DFT results

## tetragonal LiPu4Tl5 [#123]
r²SCAN results
heat of formation: -0.3 eV per atom

## orthorhombic FeNi2P [#62]
r²SCAN results
per-atom electron population of the occupied Fe(3d) states: 6.6
DOS-weighted average of E − EF over occupied Fe 3d states: -3.21 eV
per-atom electron population of the occupied Ni(3d) states: 8.9
DOS-weighted average of E − EF over occupied Ni 3d states: -2.50 eV
per-atom electron population of the occupied P(3p) states: 3.9
DOS-weighted average of E − EF over occupied P 3p states: -6.07 eV

## cubic La2Rh3Sb2 [#199]
r²SCAN results
elastic constant C11: 121 GPa
elastic constant C12: 52.7 GPa
elastic constant C44: 28.3 GPa

## hexagonal LaPt2In [#194]
r²SCAN results
real part of the relative permittivity at 633 nm: -4.1
dielectric loss factor ε″ at 633 nm wavelength: 11

## La4Pd12Al [Im-3m]
r²SCAN results
interband ε2 at 0.5 eV: 37
interband ε2 at 0.75 eV: 26
interband ε2 at 1 eV: 29
interband ε2 at 1.25 eV: 23
interband ε2 at 1.5 eV: 18
interband ε2 at 2 eV: 16

## hexagonal YNiP [#194]
r²SCAN results
interband ε2 at 3 eV: 5.9
interband ε2 at 5 eV: 8.5

## triclinic SrIn7Sn4 [#2]
r²SCAN results
cell volume per atom: 28 Å3/atom

## tetragonal AgMgVO4 [#82]
r2SCAN + spin-orbit coupling results
valence-band spin-splitting energy: 48 meV
spin splitting ΔCB: 0.00 meV

## hexagonal Mg3RhPd2Ga3 [#189]
r²SCAN results
interband ε2 at 0.5 eV: 73
interband ε2 at 0.75 eV: 48
interband ε2 at 1 eV: 35
interband ε2 at 1.25 eV: 25
interband ε2 at 1.5 eV: 22
interband ε2 at 2 eV: 12

## URuSb2 [P4/nmm]
r²SCAN results
ratio of absorption cross-section to particle volume for a small sphere suspended in water at wavelengths of 400 to 700 nm: 15 μm²/μm³
ratio of absorption cross-section to particle volume for a small sphere suspended in water at wavelengths of 700 to 1350 nm: 4.5 μm²/μm³

## Ca2SnP [Cmcm]
r2SCAN+rVV10 results
Ca 3d PDOS at EF (states/eV/Ca atom): 0.078
Sn 5s PDOS at EF (states/eV/Sn atom): 0.043
Sn 5p PDOS at EF (states/eV/Sn atom): 0.48
P 3p PDOS at EF (states/eV/P atom): 0.18

## Ba2TbNbO6 [I4/m]
r2SCAN shifted to the HSE06 gap results
long-wavelength index of refraction: 2.06
ε_inf: 4.23
index of refraction at 589 nm: 2.11
long-wavelength refractive-index anisotropy: 0.009
birefringence Δn at 589 nm: 0.010
Abbe number Vd: 31

## La2MgPd3As4 [P-4m2]
r²SCAN results
per-atom electron population of the occupied As(4s) states: 1.6
DOS-weighted average of E − EF over occupied As 4s states: -11.54 eV
per-atom electron population of the occupied As(4p) states: 3.8
DOS-weighted average of E − EF over occupied As 4p states: -3.76 eV

## rhombohedral Ni3Si4 [#166]
r²SCAN results
remark: metallic, and in good metals electrons carry most of the heat
κe (Wiedemann–Franz, 300 K): 66 W/m-K
Pugh's ratio B/G: 2.54
longitudinal wave speed cL: 7.05 km/s
vt: 3.58 km/s
vm: 4.02 km/s
Debye characteristic temperature: 512 K
κ_min: 1.4 W/m-K

## CaGa2O(BO3)2 [R32]
r²SCAN results
me*: 0.57 m_0

## monoclinic Cs3ThPu2Se6 [#12]
r2SCAN+rVV10 results
product of resistivity and electron mean free path along the least favourable axis: 490 ×10⁻¹⁶ Ω m²
spin polarization of the current: 100 %